We ran HSE06 on orthorhombic Ca3AsN and found that its calculated E_g is 1.70 eV.
We ran r2SCAN+rVV10 on cubic ZnS(110) with a CaZrO3(010) overlayer and found that its work of separation per unit area is 1.06 J/m², its minimum distance across the interface d_min is 2.02 Å and its interface dipole Δ is -1.39 eV.